Within optB88-vdW//rev-vdW-DF2, an adlayer of dmbd on Ru(10-15) (1.69 nm² cell, dmbd: 2,3-dimethylbutadiene) (remark: not checked against measurements) is found to have a coverage-averaged adsorption energy at 0.6/nm², per adsorbate, negative when stable of -3.09 eV, a coverage-averaged adsorption energy at 1.2/nm², per adsorbate, negative when stable of -3.00 eV, a coverage-averaged adsorption energy at 1.8/nm², per adsorbate, negative when stable of -2.91 eV, a coverage-averaged adsorption energy at 2.4/nm², per adsorbate, negative when stable of -2.74 eV and a coverage-averaged adsorption energy at 3.0/nm², per adsorbate, negative when stable of -2.05 eV.